DFT results

crystal; method; remark; result; observed
PdGe on Ge(111); r2SCAN with HSE06 band edges; -; "electron barrier 0.688 eV; hole barrier -0.0355 eV"; -
P-3m1 PtTe2(0001) on top of P6_3/mmc Mg3BN3(10-10); r2SCAN+rVV10 with HSE06 band edges; this method failed a lab check: a barrier's change between two metals on one substrate; "electron barrier 1.34 eV; hole barrier 1.23 eV"; -
C2/m CuAl(001) on F-43m TiPtSn(100), fit 2; r2SCAN+rVV10 with HSE06 band edges; this method failed a lab check: a barrier's change between two metals on one substrate; "electron barrier 0.612 eV; hole barrier 0.593 eV"; -
CrGe–Si(111) interface; r2SCAN with HSE06 band edges; -; "electron barrier 0.203 eV; hole barrier 0.915 eV"; -
P4/nmm ZrS(001) on top of Fm-3m LiCl(100); r2SCAN+rVV10 with HSE06 band edges; this method failed a lab check: a barrier's change between two metals on one substrate; "electron barrier 2.56 eV; hole barrier 5.34 eV"; -
P4/nmm InBi(102) on top of Pnna BiNbO4(010); r2SCAN+rVV10 with HSE06 band edges; this method failed a lab check: a barrier's change between two metals on one substrate; "electron barrier 1.32 eV; hole barrier 2.82 eV"; -
P6_3/m Nb3Se4(10-10) on top of Pn-3m SiC2N4(100); r2SCAN+rVV10 with HSE06 band edges; this method failed a lab check: a barrier's change between two metals on one substrate; "electron barrier 2.79 eV; hole barrier 2.77 eV"; -
NiSi2–InAlP2(110) interface; r2SCAN with HSE06 band edges; "this method failed a lab check: a barrier's change between two contacts on one III–V crystal; this method failed a lab check: a barrier's change between two nitrides or other such compounds on Si or Ge"; "electron barrier 1.08 eV; hole barrier 1.15 eV"; -
Yb3Si5–InGaAs2(110) interface; r2SCAN with HSE06 band edges; "this method failed a lab check: a barrier's change between two contacts on one III–V crystal; this method failed a lab check: a barrier's change between two nitrides or other such compounds on Si or Ge"; "electron barrier -0.302 eV; hole barrier 0.821 eV"; -
Ca–AlGaAs2(001) interface; r2SCAN with HSE06 band edges; "this method failed a lab check: a barrier's change between two contacts on one III–V crystal; this method failed a lab check: a barrier's change between two nitrides or other such compounds on Si or Ge"; "electron barrier 0.155 eV; hole barrier 1.58 eV"; -
Pnma PtSi(101) on P-6m2 InSe(0001); r2SCAN+rVV10 with HSE06 band edges; this method failed a lab check: a barrier's change between two metals on one substrate; "electron barrier 0.134 eV; hole barrier 0.967 eV"; -
Ru(0001)–ZnTiO3(10−14) interface; r2SCAN+rVV10 with HSE06 band edges; -; electron barrier 1.59 eV; -
monolayer PtSe2 on CoSi2(110); r2SCAN+rVV10 with HSE06 band edges; this method failed a lab check: a barrier's change between two contacts, against spectra; "electron barrier 0.954 eV; hole barrier 0.787 eV"; -
Fm-3m Ag(111) on F-43m ZnS(111)A; r2SCAN+rVV10 with HSE06 band edges; this method failed a lab check: a barrier's change between two metals on one substrate; "electron barrier 1.67 eV; hole barrier 1.74 eV"; Ag on ZnS: Schottky barrier for electrons 1.65 eV (300 K, n-type)
ZrTe2 contact to monolayer WSi2N4; r2SCAN+rVV10 with HSE06 band edges; this method failed a lab check: a barrier's change between two contacts, against spectra; "electron barrier 1.99 eV; hole barrier 0.707 eV"; -
Fm-3m TaN(100) on Cc Cu2GeSe3(010); r2SCAN+rVV10 with HSE06 band edges; this method failed a lab check: a barrier's change between two metals on one substrate; "electron barrier 0.0279 eV; hole barrier 0.455 eV"; -
Fm-3m LaH2(110) on top of F-43m GaAs(110); r2SCAN+rVV10 with HSE06 band edges; this method failed a lab check: a barrier's change between two metals on one substrate; "electron barrier 0.342 eV; hole barrier 0.964 eV"; -
P4/mmm FePt(001) on P-4m2 InGaSb2(001) [zincblende (100)]; r2SCAN+rVV10 with HSE06 band edges; this method failed a lab check: a barrier's change between two metals on one substrate; "electron barrier 0.150 eV; hole barrier -0.0378 eV"; -
Fm-3m Pd(110) on top of I4/mmm Th2N2Te(103); r2SCAN+rVV10 with HSE06 band edges; this method failed a lab check: a barrier's change between two metals on one substrate; "electron barrier 1.51 eV; hole barrier 0.537 eV"; -
Na(110)–BeAl2O4(100) interface; r2SCAN+rVV10 with HSE06 band edges; -; electron barrier 4.46 eV; -
Fm-3m Pd(111) on top of C2/m HgCdO2(100); r2SCAN+rVV10 with HSE06 band edges; this method failed a lab check: a barrier's change between two metals on one substrate; "electron barrier 0.238 eV; hole barrier 1.61 eV"; -
Ccce AuSn4(110) on top of P4_2/ncm AuBr(001), fit 2; r2SCAN+rVV10 with HSE06 band edges; this method failed a lab check: a barrier's change between two metals on one substrate; "electron barrier 0.993 eV; hole barrier 1.51 eV"; -
a-Lu0.9Ti0.1O1.55 deposited on GaN; r2SCAN with hybrid band edges; "a learned potential made the glass; this method failed a lab check: barrier for electrons"; electron barrier 1.41 eV; -
a-Be0.8Zr0.2O1.2 deposited on GaN; r2SCAN with hybrid band edges; "a learned potential made the glass; this method failed a lab check: barrier for electrons"; electron barrier 2.44 eV; -